DFT results

According to r2SCAN ΔSCF on r2SCAN+rVV10 geometries, a V atom (in C6H14O3V; bonded to 3 O, and to Si of the surface) of the adsorbed product of the step Si-H* + VO(OiPr)3 → Si-VO(OiPr)2* + iPrOH on silicon (100) surface in the 2×1 reconstruction with one hydrogen atom bonded to each dimer atom (surface coverage 0.85 nm⁻²) (remark: not checked against measurements; the product may have lower forms; less sure for a transition metal in a compound) has an initial-state part of the V 2p3/2 shift (relative to V bonded to 4 O in gaseous VO(OiPr)3) of 0.05 eV.